Calculations on ordered In<sub>0.5</sub>Al<sub>0.5</sub>P (space group R3m, No. 160) with GFN1-xTB (tight binding) yield a volume of 23.9 Å³/atom.